Simulation summary

- bare TiN(100), reaction Ru(EtCp)2 → C14H17Ru* + H* (by C-H scission, on the surface's metal atoms; Ru(EtCp)2 = bis(ethylcyclopentadienyl)ruthenium) at a full inhibitor layer of octylphosphonic acid (bound by OctPO3H2 → PC8H18O3* + ½ H2; 5.0 per nm²), less one molecule per cell,, 1.78 nm² cell, gas at 10 Pa: transition-state theory on optB88-vdW//r2SCAN+rVV10 (remark: not checked against measurements; a lower path may exist; from a constrained structure, not a true saddle; with estimated vibrations) decadic logarithm of the reaction probability per incident molecule at 250 °C -31.0